First-principles data

We ran r2SCAN on r2SCAN+rVV10 geometries on a C atom (in CH2O; bonded to 2 H and O, and to C of the surface) of reacted HCHO (turned into C2H5O (with CH3 from the slab, on Si)) on SiO2(101) (α-cristobalite, OSiMe3: 2.4 nm⁻², OH: 2.4 nm⁻²) (at a coverage of 0.61/nm²) (remark: one of several forms of this termination; other products may be lower) and found that its net Bader charge of the carbon atom in the ground state is 0.48 e, its final-state Bader charge of C, including the core-hole charge is -0.55 e and its adsorbate Bader electron gain in the core-hole state (overstates charge transfer) is 0.68.
We ran r²SCAN on F_i–Be_Si in 4H-silicon carbide (4H polytype, charge -1, on the Si site with 4 C at 1.89 to 1.90 Å, atom: C with 1 F at 1.46 Å and 3 Si at 1.86 to 1.88 Å, 1.5 Å from the defect) and found that its net Bader charge on C in the ground state is -1.51 e and its change in C Bader charge relative to the perfect crystal is 1.22 e.
We ran r2SCAN on r2SCAN+rVV10 geometries on a C atom (in a molecule with no bond to the surface; bonded to 2 H, N and C; one of 2 alike) of intact adsorbed trimethyl(pyrrolidino)silane on hydroxylated α-Al2O3(0001) surface with 15.3 bridging OH groups per nm² (at a coverage of 0.73/nm²) and found that its net Bader charge of the carbon atom in the ground state is 0.34 e, its final-state Bader charge of C, including the core-hole charge is -0.77 e, its adsorbate Bader electron gain in the core-hole state (overstates charge transfer) is 0.06 and its range (max − min) of C 1s shifts over like atoms in the initial-state approximation is 0.08 eV.
We ran r2SCAN on r2SCAN+rVV10 geometries on a C atom (in C2H5; bonded to 3 H and C; one of 2 alike) of reacted GaEt3 (split into C2H5Ga (on N) and 2 × C2H5 (on Si)) on adsorbate-free β-Si3N4(0001) (at a coverage of 0.67/nm²) (remark: the surface is metastable, as it has a lower form; other products may be lower) and found that its net Bader charge of the carbon atom in the ground state is 0.03 e, its final-state Bader charge of C, including the core-hole charge is -1.08 e and its adsorbate Bader electron gain in the core-hole state (overstates charge transfer) is 0.18.